Computed values

YLuBi2O8 (space group P-1), 2 + 2 superlattice | PBEsol (remark: doubtful) | orientationally averaged electronic relative permittivity εr,∞: 6.838 | long-wavelength refractive index n∞ averaged over polarisation directions: 2.615
ZrCa₂SiO₆ (space group P4/mmm), periodic 1/1 multilayer | r2SCAN | orientationally averaged electronic relative permittivity εr,∞: 3.952 | long-wavelength refractive index n∞ averaged over polarisation directions: 1.988 | ne − no: -0.067
SnGeS₄ (space group I4̄), periodic 1/1 multilayer | PBEsol | orientationally averaged electronic relative permittivity εr,∞: 6.015 | long-wavelength refractive index n∞ averaged over polarisation directions: 2.453
YBiO4 (space group C2/c) | PBEsol (remark: doubtful) | orientationally averaged electronic relative permittivity εr,∞: 6.342 | long-wavelength refractive index n∞ averaged over polarisation directions: 2.518
BaCsSb (space group P6₃/mmc) | PBEsol (remark: doubtful) | orientationally averaged electronic relative permittivity εr,∞: 10.50 | long-wavelength refractive index n∞ averaged over polarisation directions: 3.241
Lu2TaNbO8 (space group C2), 1 + 1 superlattice | PBEsol | orientationally averaged electronic relative permittivity εr,∞: 4.954 | long-wavelength refractive index n∞ averaged over polarisation directions: 2.226
Cu₃KCsRbP₂ (space group R3̄m), periodic 2/2 multilayer | PBEsol (remark: doubtful) | orientationally averaged electronic relative permittivity εr,∞: 7.299 | long-wavelength refractive index n∞ averaged over polarisation directions: 2.702
SnGeO₄ (space group I4̄m2), periodic 1/1 multilayer | PBEsol | orientationally averaged electronic relative permittivity εr,∞: 4.192 | long-wavelength refractive index n∞ averaged over polarisation directions: 2.047
CdZnC₂N₄ (space group R3̄m), periodic 1/1 multilayer | PBEsol | orientationally averaged electronic relative permittivity εr,∞: 4.766 | energy at which optical absorption first reaches 10 per micrometre: 3.904 eV | optical reflectivity at a wavelength of 589 nm: 16.94 % | refractive index at 589 nm: 2.399 | Im(ñ) at 589 nm: 0.000 | refractive index at 193 nm: 2.055
Mg3ZnSe4 (space group P-43m) | PBEsol | orientationally averaged electronic relative permittivity εr,∞: 5.298 | energy at which optical absorption first reaches 10 per micrometre: 3.214 eV | optical reflectivity at a wavelength of 589 nm: 21.26 % | refractive index at 589 nm: 2.711 | Im(ñ) at 589 nm: 0.017 | refractive index at 193 nm: 2.262
potassium chloride (KCl) | r2SCAN+D4 | orientationally averaged electronic relative permittivity εr,∞: 2.260 | long-wavelength refractive index n∞ averaged over polarisation directions: 1.503 | ne − no: 0.000; vs observed: electronic permittivity 2.1 (NaCl type, infrared reflectivity oscillator fit), refractive index 1.4567 (sylvite, at 10018.4 nm, in air)
Al₂ScLaO₆ (space group P4/mmm), periodic 1/1 multilayer | PBEsol | orientationally averaged electronic relative permittivity εr,∞: 5.590 | long-wavelength refractive index n∞ averaged over polarisation directions: 2.364
GaAlAg₂O₄ (space group P3̄m1), periodic 3/3 multilayer | r2SCAN+D3(BJ) | orientationally averaged electronic relative permittivity εr,∞: 5.449 | long-wavelength refractive index n∞ averaged over polarisation directions: 2.334
PtNiO₄ (space group P3̄m1), periodic 1/1 multilayer | EV93 (remark: doubtful) | orientationally averaged electronic relative permittivity εr,∞: 12.06 | long-wavelength refractive index n∞ averaged over polarisation directions: 3.473
K₂BrCl (space group P4/mmm), periodic 1/1 multilayer | AM05 | orientationally averaged electronic relative permittivity εr,∞: 2.399 | long-wavelength refractive index n∞ averaged over polarisation directions: 1.549 | ne − no: -0.002
RhNaSe₂ (space group R3̄m) | PBEsol (remark: doubtful) | orientationally averaged electronic relative permittivity εr,∞: 14.93 | long-wavelength refractive index n∞ averaged over polarisation directions: 3.864